First-principles data

SiC [P6_3mc], C interstitial at the C-core 30° basal Shockley partial dislocation, 4H polytype, Burgers vector 1/3⟨1-100⟩, line along ⟨11-20⟩, glide plane (0001), core structure: glide set, with its core atoms paired along the line, one defect per 12.3 Å of line by r²SCAN -> separation between the most favourable binding site and the centre of the dislocation core in charge state 0 0.7 Å, ΔV/V (Voronoi) of its most favorable site in the clean core (q = 0) 1.8 %